gallium monophosphide in F-43m, no. 216, H interstitial at the Ga-core 30° Shockley partial dislocation, Burgers vector 1/6⟨112⟩, line along ⟨110⟩, glide plane (111), core structure: glide set, with its core atoms paired along the line, one defect per 15.4 Å of line; r²SCAN (remark: not checked against measurements); ε(+1/-1) − E_VBM in the bulk 1.03 eV
aluminium nitride in P63mc, no. 186, vanadium on the aluminum sublattice at a threading mixed dislocation with b = 1/3⟨11-23⟩, b = (1/3)⟨11-23⟩, u = [0001], gliding on (1-100), lowest-energy core of those found, linear defect density 1/(10.0 Å); r²SCAN (remark: not checked against measurements); +2/+1 charge-state transition energy at the dislocation core, referenced to the bulk valence band edge 1.74 eV; +1/0 charge-state transition energy at the dislocation core, referenced to the bulk valence band edge 2.21 eV; 0/-1 charge-state transition energy at the dislocation core, referenced to the bulk valence band edge 3.00 eV; ε(+2/+1) − E_VBM in the bulk 1.16 eV; ε(+1/0) − E_VBM in the bulk 2.00 eV; ε(0/-1) − E_VBM in the bulk 4.18 eV
indium monophosphide in F-43m, no. 216, Mg_In substitutional defect at a 90° Shockley partial with In core, Burgers vector 1/6⟨112⟩, line along ⟨110⟩, glide plane (111), core structure: glide set, with the double-period reconstruction, one defect per 16.7 Å of line; HSE06 on r2SCAN geometries (remark: not checked against measurements; includes the potential of a charged line, which depends on the cell); +1/-1 charge-state transition energy at the dislocation core, referenced to the bulk valence band edge 1.12 eV
GaAs in F-43m, Cu on Ga's site at the Ga core of the Lomer edge dislocation, Burgers vector 1/2⟨110⟩, line along ⟨110⟩, glide plane (001), core structure: 5/7 ring, one defect per 16.0 Å of line; r²SCAN (remark: not checked against measurements; the crystal between the cell's cores is strongly sheared); ε(+1/0) − E_VBM in the bulk 0.01 eV; ε(0/-1) − E_VBM in the bulk 0.12 eV; ε(-1/-2) − E_VBM in the bulk 0.40 eV